* SnS2 [P-3m1], 1T polytype, shear on the (0001) plane along [1-100], all other stress components relaxed: r2SCAN+rVV10 (remark: the indices depend on the axes' setting, which may be turned 180° about c from the usual one) gap between the layers (at 8% shear strain) 3.090 Å, gap between the layers (at 8.6% shear strain) 3.099 Å, gap between the layers (at 9.2% shear strain) 3.108 Å, gap between the layers (at 10.5% shear strain) 3.117 Å, gap between the layers (at 14% shear strain) 3.151 Å
* HfS2 [P-3m1], 1T polytype, in tension along [2-1-10], other stresses relaxed: r2SCAN+rVV10 gap between the layers (at 12.5% tensile strain) 2.974 Å
* MoS2 [P63/mmc], 2H polytype, pure shear stress on the (10-10) plane in the [-12-10] direction: r2SCAN+rVV10 gap between the layers (at 0% shear strain) 3.103 Å, gap between the layers (at 1.4% shear strain) 3.102 Å, gap between the layers (at 3.5% shear strain) 3.102 Å, gap between the layers (at 7% shear strain) 3.099 Å, gap between the layers (at 10.5% shear strain) 3.096 Å, gap between the layers (at 14% shear strain) 3.090 Å